Computed values

Rb4Cs14O7(12-32) surface (P-3) by r2SCAN → surface energy 0.11 J/m²
Mn2TiO6 (P42/mnm), (110) surface by r2SCAN → surface energy 1.02 J/m²
Ag3CuSi2Te6 (P-1), (001) surface by r2SCAN+rVV10 → surface energy 0.32 J/m²
AuCd-type IrMo(001) surface by r2SCAN → surface energy 2.62 J/m²